First-principles data

rhombohedral CdInCl3 (cadmium indium chloride) [R3m, rhombohedral] was studied in DD-r²SCANH with spin-orbit coupling, where its E_g^dir − E_g (DD-r2SCANH) equals 1.11 eV.
GaRhO3 [P63/mmc] was studied in GW (G0W0 from r²SCAN), where its calculated E_gap equals 3.0 eV.
Within r²SCAN, of the electrons alone, SrV2O6 [C2/m] is found to have a linear birefringence of 0.223 and an index of refraction of 1.934.
Within r²SCAN+rVV10, KAgTe [P4/nmm] is found to have an enthalpy of formation of -0.7 eV atom⁻¹.
Within phonons at Γ and the response to a field (r²SCAN+rVV10), MgAl2Se4 [R-3m] is found to have a static permittivity entered in the AMSET transport calculation of 8.2 and a polar phonon effective energy ħω_eff of 39 meV.
Within r²SCAN+rVV10, Zn(OH)Br [P21] is found to have a net magnetic moment μ of 0.0 μ_B/atom.
Within r²SCAN+rVV10 with independent particles and HSE06's gap, monoclinic caesium metaarsenite (CsAsO2) [Cc, monoclinic] (gap: HSE06, wavelength: 589, thickness: 500) is found to have a high-frequency dielectric constant ε_∞ in the independent-particle approximation of 3.29.
rhombohedral MnInGaO4 (manganese indium gallium oxide) [R3m, rhombohedral] was studied in r²SCAN, where its net magnetic moment μ equals 0.0 μ_B/atom.
Within r²SCAN+rVV10, cubic intermetallic AuGaSn [P213, cubic] is found to have an enthalpy of formation of -0.1 eV atom⁻¹.
Within PBE, tetragonal potassium palladium(II) chloride (K2PdCl4) [P4/mmm, tetragonal] is found to have a net magnetic moment μ of 0.0 μ_B/atom.
hexagonal Br3Cl3Zr2 [P-62m, hexagonal] was studied in r²SCAN+rVV10, where its wavenumber of the softest optical phonon equals 58 cm-1 and its highest Γ-point phonon frequency including LO–TO splitting equals 331 cm-1.
monoclinic O6SnTe2 [P21, monoclinic] was studied in HSE06, where its calculated E_gap equals 4.8 eV.
Within r²SCAN, tetragonal Pd5InAs (palladium indium arsenide) [P4/mmm, tetragonal] is found to have an electrical resistivity due to phonon scattering at 300 K in the direction of highest conductivity, calculated with r²SCAN of 9.78 uOhm cm, a resistivity anisotropy ρ_max/ρ_min (r2SCAN) of 1.56, a phonon contribution to the resistivity at 77 K (Ziman formula, r2SCAN meta-GGA) of 2.35 uOhm cm, a phonon-limited temperature coefficient of resistivity α (r2SCAN, 300 K) of 0.352 % per K, a Drude momentum relaxation time at T = 300 K calculated with r²SCAN of 35.5 fs and a r2SCAN plasma frequency of 3.27 eV.
Within PBEsol, for the best-conducting or the mean polarisation, rhombohedral CN3Zr4 [R-3m, rhombohedral] (wavelength: 800, thickness: 10) (remark: above a zero of ε1 at 2.56 eV that is too damped to count) is found to have an energy of the lowest-lying plasmon mode for the most conducting or the mean polarization of 14.95 eV.
Within r²SCAN, CoRuBe2 [Fm-3m] is found to have a density ρ of 7.50 g/cm^3, a cohesive energy E_c of 4.83 eV atom⁻¹ and a D(E_F) of 0.687 per eV per atom.
Within PBEsol, Mg2TiNiH4 [P4/mmm] is found to have a net magnetic moment μ of 0.0 μ_B/atom.
Within r²SCAN+rVV10, Hg2P3Cl [C2/c] is found to have a largest Brillouin scattering figure of merit n⁷p²/ρv of 788.4 10⁻⁹ m² s/kg, a pressure derivative of the average refractive index (dn/dP) of 11.06 10⁻³ per GPa, a maximum stress-optic constant C of 49 per TPa and a largest longitudinal-mode acousto-optic figure of merit of 116.99 10⁻¹⁵ s³/kg.
As measured, Hg(NH2)Cl (phase not stated) has a density of 5.38 g/cm³ (298 K). orthorhombic mercury(II) amidochloride (Hg(NH2)Cl) [Pmma, orthorhombic] was studied in r²SCAN+rVV10, where its density ρ equals 5.60 g/cm^3, its decomposition energy ΔE_d (compound minus competing phases) equals 124 meV atom⁻¹ and its cohesive energy E_c equals 2.76 eV atom⁻¹.
tetragonal Na3BeF5 (sodium beryllium fluoride) [P4/ncc, tetragonal] was studied in r²SCAN, where its volume equals 12 Å^3/atom.
Within PBEsol, rhombohedral NiBi2Se (nickel bismuth selenide) [R-3m, rhombohedral] is found to have a lowest intraband plasma frequency over all polarization directions of 1.95 eV, a free-carrier plasma frequency along the direction where it is highest of 3.86 eV, a root-mean-square Fermi speed ⟨v_F²⟩^(1/2) of 5.10 10⁵ m/s, a product of bulk resistivity and electron mean free path of 23.9 10⁻¹⁶ Ω m², a ρλ along the best axis of 18.5 10⁻¹⁶ Ω m² and a ρ × λ (worst-case axis) of 56.8 10⁻¹⁶ Ω m².
Within r²SCAN, tetragonal intermetallic Mg3Hg4Sn [P4/mmm, tetragonal] is found to have a calculated E_gap of 0.0 eV.
orthorhombic intermetallic V4Ga3Al9 [Pmm2, orthorhombic] was studied in r²SCAN, where its net magnetic moment μ equals 0.0 μ_B/atom.
AuSiP [R3m] was studied in r²SCAN+rVV10, where its density ρ equals 7.07 g/cm^3, its decomposition energy ΔE_d (compound minus competing phases) equals -92 meV atom⁻¹ and its cohesive energy E_c equals 4.27 eV atom⁻¹.
orthorhombic CsCuO2 (cesium copper oxide) [Immm, orthorhombic] was studied in DD-r²SCANH with spin-orbit coupling, where its E_g^dir − E_g (DD-r2SCANH) equals 0.30 eV.
monoclinic Cd2IP2Sb [C2/c, monoclinic] was studied in r²SCAN+rVV10, where its enthalpy of formation equals -0.3 eV atom⁻¹.
monoclinic RbHgF3 (rubidium mercury fluoride) [P21/m, monoclinic] was studied in r²SCAN, where its density ρ equals 4.53 g/cm^3, its decomposition energy ΔE_d (compound minus competing phases) equals 81 meV atom⁻¹ and its cohesive energy E_c equals 2.86 eV atom⁻¹.
Experimentally, TeO2 (P41212) has a formation enthalpy of -77.58 kcal/mol, or -1.121 eV/atom (291 K). Within r²SCAN+D4, monoclinic tellurium(IV) oxide (TeO2) [P21/c, monoclinic] is found to have an enthalpy of formation of -1.1 eV atom⁻¹.
tetragonal intermetallic CsPd2Bi4 [P4/mmm, tetragonal] was studied in r²SCAN+rVV10, where its density ρ equals 8.78 g/cm^3, its decomposition energy ΔE_d (compound minus competing phases) equals 107 meV atom⁻¹, its cohesive energy E_c equals 3.07 eV atom⁻¹ and its D(E_F) equals 0.67 per eV per atom.
orthorhombic Mg2RhB6 (magnesium rhodium boride) [Cmmm, orthorhombic] was studied in r²SCAN, where its density ρ equals 4.27 g/cm^3, its decomposition energy ΔE_d (compound minus competing phases) equals 33 meV atom⁻¹, its cohesive energy E_c equals 5.38 eV atom⁻¹ and its D(E_F) equals 0.13 per eV per atom.
hexagonal NbCoP2 (niobium cobalt phosphide) [P63/mmc, hexagonal] (element: Co, at: M) was studied in PET-OMAD, harmonic (on a structure that the potential relaxed and DFT didn't), where its MLIP-predicted lowest ω_opt(Γ) (< 0 if imaginary) equals 127 cm-1, its highest zone-centre mode wavenumber from an ML force field neglecting LO/TO splitting equals 368 cm-1, its lowest cell-doubling zone-boundary phonon frequency (MLIP, imaginary modes shown as negative) equals 70 cm-1, its largest imaginary phonon frequency from a machine-learning potential (given as negative, 0 if none) equals 0 cm-1, its upper limit of the phonon spectrum predicted by an ML potential equals 391 cm-1 and its average vibrational frequency calculated with a machine-learned force field equals 258 cm-1.
monoclinic Cs2KInCl6 (cesium potassium indium chloride) [C2/m, monoclinic] was studied in r²SCAN, where its density ρ equals 3.18 g/cm^3, its decomposition energy ΔE_d (compound minus competing phases) equals -5 meV atom⁻¹ and its cohesive energy E_c equals 3.24 eV atom⁻¹.
rhombohedral CaHg2O2 (calcium mercury oxide) [R-3m, rhombohedral] was studied in G0W0 with spin-orbit coupling, where its calculated E_gap equals 2.3 eV.